Relaxed structures from a DFT study of the hcp Ru(0001) / one sheet of h-BN / hcp Ru(0001) junction

They can include metastable forms and reference structures, such as a clean host or a free molecule. Learned potentials proposed many of the starting structures, and made any amorphous part.

One of the parted halves (Ru65), relaxed in r2SCAN+rVV10 with the first 26 atoms held:
65
Lattice="9.8631 0 0 -4.9315 8.5417 0 0 0 37" pbc="T T F"
Ru 5.69 0.219 6.5
Ru 3.035 0.876 6.5
Ru 0.379 1.533 6.5
Ru 7.587 2.19 6.5
Ru 4.932 2.847 6.5
Ru 2.276 3.504 6.5
Ru -0.379 4.161 6.5
Ru 6.828 4.818 6.5
Ru 4.173 5.475 6.5
Ru 1.517 6.133 6.5
Ru -1.138 6.79 6.5
Ru -3.793 7.447 6.5
Ru 3.414 8.104 6.5
Ru 0 0 8.61
Ru 7.208 0.657 8.61
Ru 4.552 1.314 8.61
Ru 1.897 1.971 8.61
Ru -0.759 2.628 8.61
Ru 6.449 3.285 8.61
Ru 3.793 3.942 8.61
Ru 1.138 4.599 8.61
Ru -1.517 5.256 8.61
Ru 5.69 5.913 8.61
Ru 3.035 6.571 8.61
Ru 0.379 7.228 8.61
Ru -2.276 7.885 8.61
Ru 5.688 0.219 10.722
Ru 3.032 0.876 10.722
Ru 0.376 1.534 10.722
Ru 7.584 2.19 10.722
Ru 4.929 2.847 10.722
Ru 2.273 3.504 10.722
Ru -0.382 4.161 10.722
Ru 6.825 4.819 10.722
Ru 4.17 5.476 10.721
Ru 1.514 6.133 10.722
Ru -1.141 6.79 10.721
Ru -3.796 7.447 10.722
Ru 3.411 8.104 10.722
Ru -0.001 0 12.849
Ru 4.552 1.315 12.849
Ru -0.76 2.629 12.849
Ru 6.448 3.286 12.849
Ru 1.137 4.6 12.85
Ru 5.689 5.914 12.85
Ru 3.034 6.571 12.85
Ru 0.378 7.228 12.849
Ru 7.207 0.658 12.851
Ru 1.896 1.972 12.85
Ru 3.793 3.943 12.85
Ru -1.518 5.257 12.85
Ru -2.277 7.885 12.85
Ru 5.69 0.221 14.877
Ru 3.031 0.879 14.877
Ru 0.378 1.534 14.877
Ru 7.585 2.193 14.877
Ru 4.931 2.848 14.877
Ru 2.276 3.507 14.877
Ru -0.38 4.162 14.877
Ru 6.826 4.822 14.877
Ru 4.171 5.477 14.877
Ru 1.515 6.135 14.877
Ru -1.14 6.79 14.876
Ru -3.793 7.449 14.877
Ru 3.412 8.105 14.876

One of the parted halves (B16N16Ru65), relaxed in r2SCAN+rVV10 with the first 26 atoms held:
97
Lattice="9.8631 0 0 -4.9315 8.5417 0 0 0 37" pbc="T T F"
Ru 5.695 0.219 26.511
Ru 3.039 0.876 26.511
Ru 0.384 1.533 26.511
Ru 7.591 2.19 26.511
Ru 4.936 2.848 26.511
Ru 2.28 3.505 26.511
Ru -0.375 4.162 26.511
Ru 6.833 4.819 26.511
Ru 4.177 5.476 26.511
Ru 1.522 6.133 26.511
Ru -1.134 6.79 26.511
Ru -3.789 7.447 26.511
Ru 3.419 8.104 26.511
Ru 1.522 0.438 28.621
Ru 8.729 1.095 28.621
Ru 6.074 1.752 28.621
Ru 3.419 2.409 28.621
Ru 0.763 3.067 28.621
Ru -1.892 3.724 28.621
Ru 5.315 4.381 28.621
Ru 2.66 5.038 28.621
Ru 0.004 5.695 28.621
Ru -2.651 6.352 28.621
Ru 4.557 7.009 28.621
Ru 1.901 7.666 28.621
Ru -0.754 8.323 28.621
N -0.3 4.192 17
N 4.626 8.467 17.026
B -0.302 2.77 17.122
B -1.536 4.901 17.128
B 0.932 4.906 17.138
N 3.4 6.322 17.109
N 5.863 6.324 17.107
B 4.63 7.041 17.083
B 0.92 0.64 17.249
B 8.324 0.62 17.24
N 8.321 2.046 17.223
N 0.943 2.07 17.236
N -1.545 6.335 17.208
N 0.916 6.335 17.213
N 2.178 4.203 17.315
N 7.1 4.177 17.296
B -2.778 7.047 17.263
B 2.162 7.03 17.262
B 3.41 4.922 17.402
B 5.878 4.919 17.397
B -0.317 7.026 17.447
B 2.153 2.786 17.526
B 7.113 2.76 17.509
N 2.16 8.446 17.453
N -2.789 8.473 17.465
N 4.653 4.232 17.705
B 3.348 0.617 17.897
B 5.891 0.594 17.893
N 3.368 2.085 17.915
N 5.902 2.051 17.909
N -0.326 8.422 17.862
B 4.642 2.807 18.056
Ru 1.485 0.381 20.243
Ru 6.108 1.807 20.171
Ru 3.348 2.377 20.176
Ru 5.244 4.441 20.193
Ru 1.959 7.673 20.247
Ru -0.708 8.267 20.17
Ru 8.76 1.099 20.274
Ru 0.72 3.07 20.275
Ru -1.869 3.76 20.266
Ru 2.607 5.059 20.27
Ru 0.002 5.662 20.277
Ru -2.666 6.333 20.272
Ru 4.548 7.025 20.282
Ru 5.695 0.23 22.256
Ru 3.043 0.866 22.256
Ru 0.384 1.519 22.28
Ru 7.58 2.196 22.273
Ru 4.923 2.848 22.25
Ru 2.275 3.495 22.274
Ru -0.382 4.16 22.28
Ru 6.804 4.821 22.264
Ru 4.164 5.471 22.284
Ru 1.523 6.146 22.277
Ru -1.138 6.795 22.27
Ru -3.79 7.444 22.294
Ru 3.414 8.109 22.294
Ru 1.531 0.439 24.403
Ru 8.725 1.102 24.409
Ru 6.064 1.755 24.391
Ru 3.417 2.404 24.391
Ru 0.764 3.064 24.409
Ru -1.903 3.723 24.407
Ru 5.305 4.37 24.397
Ru 2.651 5.035 24.406
Ru -0.001 5.699 24.409
Ru -2.652 6.344 24.406
Ru 4.552 7.004 24.409
Ru 1.889 7.676 24.405
Ru -0.754 8.325 24.393
